Computed values

Task: estimate the r2SCAN+rVV10 with independent particles and G0W0's gap, at 240 nm result for orthorhombic rubidium tin fluoride (RbSn2F5) [No. 44] (gap: G0W0, wavelength: 240, thickness: 500) (remark: on G0W0's gap).
Answer: refractive index at 240 nm 2.04 and optical anisotropy Δn (240 nm) 0.150